First-principles data

With DD-r2SCANH, we obtain for B₃N₂P (I4̄m2) (+0.75% equibiaxial strain in (110)) a calculated band gap of 2.3 eV.